Calculated properties

| Compound | Space group | Theory | Result |
|---|---|---|---|
| BaSr2Mg2 | Cmcm | DFT-r2SCAN | Ba 5d PDOS at E_F (states/eV/Ba atom) 0.74; Sr 4d PDOS at E_F (states/eV/Sr atom) 0.67 |
| CrAs2F | P-1 | DFT-r2SCAN | Cr 3d PDOS at E_F (states/eV/Cr atom) 0.26; As 4s PDOS at E_F (states/eV/As atom) 0.024; As 4p PDOS at E_F (states/eV/As atom) 0.22; F 2p PDOS at E_F (states/eV/F atom) 0.017 |
| Ba4CaAg | P4/mmm | DFT-r2SCAN | Ba 5d PDOS at E_F (states/eV/Ba atom) 0.60; Ca 3d PDOS at E_F (states/eV/Ca atom) 0.28; Ag 4d PDOS at E_F (states/eV/Ag atom) 0.018 |
| Ba4RhCu | P2/m | r²SCAN+rVV10 | Cu 3d PDOS at E_F (states/eV/Cu atom) 0.015 |
| Ba2NiZn2 | R-3m | DFT-r2SCAN | Ba 5d PDOS at E_F (states/eV/Ba atom) 0.78; Ni 3d PDOS at E_F (states/eV/Ni atom) 0.54; Zn 3d PDOS at E_F (states/eV/Zn atom) 0.013 |
| CoPt5 | Cmmm | DFT-r2SCAN | Co 3d PDOS at E_F (states/eV/Co atom) 0.68; Pt 5d PDOS at E_F (states/eV/Pt atom) 0.94 |
| Ti3RhPd2 | Pmmm | DFT-r2SCAN | Ti 3d PDOS at E_F (states/eV/Ti atom) 1.37; Rh 4d PDOS at E_F (states/eV/Rh atom) 0.35; Pd 4d PDOS at E_F (states/eV/Pd atom) 0.26 |
| CuCr4RhSe8 | F-43m | DFT-r2SCAN | Cu 3d PDOS at E_F (states/eV/Cu atom) 0.12; Cr 3d PDOS at E_F (states/eV/Cr atom) 0.14; Rh 4d PDOS at E_F (states/eV/Rh atom) 1.03; Se 4p PDOS at E_F (states/eV/Se atom) 0.26 |
| BiCrS2 | P2/c | DFT-r2SCAN | Bi 6s PDOS at E_F (states/eV/Bi atom) 0.031; Bi 6p PDOS at E_F (states/eV/Bi atom) 0.36; Cr 3d PDOS at E_F (states/eV/Cr atom) 0.031; S 3p PDOS at E_F (states/eV/S atom) 0.018 |
| NiPd7 | Fm-3m | DFT-r2SCAN | Ni 3d PDOS at E_F (states/eV/Ni atom) 1.01; Pd 4d PDOS at E_F (states/eV/Pd atom) 1.06 |
| Ba2TaO4 | C2/m | r²SCAN+rVV10 | Ba 5d PDOS at E_F (states/eV/Ba atom) 0.13; Ta 5d PDOS at E_F (states/eV/Ta atom) 0.27; O 2p PDOS at E_F (states/eV/O atom) 0.016 |
| Sr2Al | I4/mmm | DFT-r2SCAN | Sr 4d PDOS at E_F (states/eV/Sr atom) 0.33; Al 3p PDOS at E_F (states/eV/Al atom) 0.43 |
| VFeSb | P-3m1 | DFT-r2SCAN | V 3d PDOS at E_F (states/eV/V atom) 0.34; Fe 3d PDOS at E_F (states/eV/Fe atom) 0.38; Sb 5s PDOS at E_F (states/eV/Sb atom) 0.007; Sb 5p PDOS at E_F (states/eV/Sb atom) 0.051 |
| Zr5TiNi6 | C2/m | DFT-r2SCAN | Zr 4d PDOS at E_F (states/eV/Zr atom) 0.89; Ti 3d PDOS at E_F (states/eV/Ti atom) 0.85; Ni 3d PDOS at E_F (states/eV/Ni atom) 0.37 |
| CsPuSeF2 | Cmcm | r²SCAN+rVV10 | Pu 6d PDOS at E_F (states/eV/Pu atom) 0.019; Pu 5f PDOS at E_F (states/eV/Pu atom) 0.13; Se 4p PDOS at E_F (states/eV/Se atom) 0.009; F 2p PDOS at E_F (states/eV/F atom) 0.00 |
| PdV4S8 | I-4m2 | DFT-r2SCAN | Pd 4d PDOS at E_F (states/eV/Pd atom) 0.50; V 3d PDOS at E_F (states/eV/V atom) 0.20; S 3p PDOS at E_F (states/eV/S atom) 0.13 |
| Li2AgNpSe4 | P2/m | DFT-r2SCAN | Ag 4d PDOS at E_F (states/eV/Ag atom) 0.39; Np 6d PDOS at E_F (states/eV/Np atom) 0.070; Np 5f PDOS at E_F (states/eV/Np atom) 0.39; Se 4p PDOS at E_F (states/eV/Se atom) 0.52 |
| U2N2Te | I4/mmm | DFT-r2SCAN | U 6d PDOS at E_F (states/eV/U atom) 0.054; U 5f PDOS at E_F (states/eV/U atom) 0.93; N 2p PDOS at E_F (states/eV/N atom) 0.013; Te 5s PDOS at E_F (states/eV/Te atom) 0.002; Te 5p PDOS at E_F (states/eV/Te atom) 0.065 |
| ScMnGa4 | Pmma | DFT-r2SCAN | Sc 3d PDOS at E_F (states/eV/Sc atom) 0.60; Mn 3d PDOS at E_F (states/eV/Mn atom) 0.59; Ga 4s PDOS at E_F (states/eV/Ga atom) 0.050; Ga 4p PDOS at E_F (states/eV/Ga atom) 0.19 |
| La3Rh2 | R-3 | DFT-r2SCAN | La 5d PDOS at E_F (states/eV/La atom) 0.71; La 4f PDOS at E_F (states/eV/La atom) 0.069; Rh 4d PDOS at E_F (states/eV/Rh atom) 0.20 |
| FePd2Se6 | C2/m | r²SCAN+rVV10 | Fe 3d PDOS at E_F (states/eV/Fe atom) 0.51; Pd 4d PDOS at E_F (states/eV/Pd atom) 0.15; Se 4p PDOS at E_F (states/eV/Se atom) 0.26 |
| CaFeSi | Cmme | r²SCAN+rVV10 | Ca 3d PDOS at E_F (states/eV/Ca atom) 0.082; Fe 3d PDOS at E_F (states/eV/Fe atom) 0.13; Si 3p PDOS at E_F (states/eV/Si atom) 0.041 |
| Nd2Ir2O7 | Fd-3m | DFT-r2SCAN | Nd 5d PDOS at E_F (states/eV/Nd atom) 0.023; Ir 5d PDOS at E_F (states/eV/Ir atom) 0.67; O 2p PDOS at E_F (states/eV/O atom) 0.11 |
| Sr6ZnIn | I4/mmm | DFT-r2SCAN | Sr 4d PDOS at E_F (states/eV/Sr atom) 0.45; Zn 3d PDOS at E_F (states/eV/Zn atom) 0.003; In 5s PDOS at E_F (states/eV/In atom) 0.058; In 5p PDOS at E_F (states/eV/In atom) 0.31 |